Computed values

We ran PET-MAD-S 1.6 (machine-learned potential) on the point defect Vac_N^{0} in Cu2IN2Sc (space group P-6m2) (24-atom host supercell, chemical potentials taken from the elemental phases) and found that its E_f is -0.65 eV.
We ran SevenNet-0 (machine-learned potential) on Nb3VO8 (space group Immm) and found that its G_H is 53.42 GPa, its aggregate Young's modulus Y (VRH) is 144.9 GPa, its highest zone-center phonon frequency of the computed cell is 598.5 1/cm, its isotropic Poisson ratio (VRH) is 0.356, its longitudinal wave velocity of the polycrystalline aggregate is 6.786 km s⁻¹ and its speed of sound (shear waves, polycrystal) is 3.205 km s⁻¹.
When ordered Na0.75Li0.25H (space group Pm-3m) is calculated with vdW-DF-cx, the hole effective mass m_h* harmonically averaged over directions is 1.051 m_e, the G_H is 22.12 GPa, the aggregate Young's modulus Y (VRH) is 50.22 GPa and the highest zone-center phonon frequency of the computed cell is 913.2 1/cm.
We ran GGA-PBEsol on a (001)-oriented film of In (~11 Å thick, outermost In replaced by Sn) and found that its nearest-neighbor distance averaged over all atoms is 3.247 Å, its vertical height h between the lowest and highest atoms is 8.951 Å and its substituent–host nearest-neighbor distance in the film is 3.233 Å.
We ran GGA-PBE on GeSi2C2Sn (space group Cm) and found that its shortest interatomic contact is 1.899 Å.
When Si substituting for As in GaAlAsSb (space group P3m1) (11.1% Si) is calculated with GGA-PBE, the unit-cell parameter a is 4.192 Å, the c-axis lattice parameter is 6.988 Å, the average distance from the dopant site to its 4 nearest neighbors is 2.453 Å and the volume change per atom is -0.383 %.
When a freestanding sheet of ordered SnSe0.5S1.5 (space group P-3m1) (2 monolayers) is calculated with DFT-LDA, the electron band mass is 0.35 m_e.
When the point defect Vac_Si^{0} (site 2 of 4) in C2SiTi (space group P1) (48-atom supercell) is calculated with r²SCAN (remark: doubtful: the moment doesn't fit the electron count, so bands are partly filled on this k-mesh), the calculated electronic gap between occupied and empty levels is 0.000 eV.
We ran MACE-MPA-0+D3(BJ) (machine-learned potential) on ordered InP0.4As0.4Sb0.2 (space group Imm2) and found that its volume per atom is 28.6 Å3/atom.
We ran HSE on the (11-20) surface of Mg3STe2 (space group P-3m1) (6.0 Å film) and found that its calculated bandgap energy is 0.68 eV.
When the (110) facet of C3HfSi2 (space group Cmc21) (t_film = 14.9 Å) is calculated with r²SCAN, the ionization potential (IP) is 3.79 eV.
We ran GFN1-xTB (tight binding) on ordered In0.5Ga0.25Al0.25P (space group Pmm2) and found that its G_H is 29.56 GPa, its aggregate Young's modulus Y (VRH) is 77.96 GPa, its isotropic Poisson ratio (VRH) is 0.319, its Vickers hardness H_V from an empirical formula is 4.463 GPa, its longitudinal wave velocity of the polycrystalline aggregate is 5.324 km s⁻¹ and its speed of sound (shear waves, polycrystal) is 2.746 km s⁻¹.
We ran GGA-PBE on the (110) surface of HfZr2N3 (space group I4/mmm) (4.6 Å film) and found that its specific surface energy is 1.43 J/m^2.
When K3OS2 (space group P3) is calculated with SevenNet-l3i5 (machine-learned potential), the volume per atom is 27.0 Å3/atom.
When a neutral Si-on-Ge antisite (site 5 of 5) in Ge7Si (space group C2/m) (32-atom cell, Ge-rich) is calculated with GGA-PBE (remark: doubtful: it includes the strain energy of another functional's geometry), the E_f is -0.21 eV.
We ran GGA-PBEsol on the point defect Si_Al (next to 6 Ni) in Al6CuNi2Pt (space group P3m1) (1 out of 18) and found that its density of states within about 0.4 eV of the Fermi energy is 0.212 states/eV per atom.